Simulation summary

* CuPt-ordered In0.5Ga0.5Sb, +1.2% biaxial strain in the (0001) plane: PET-OMat-S (machine-learned potential) volume 34 Å³ per atom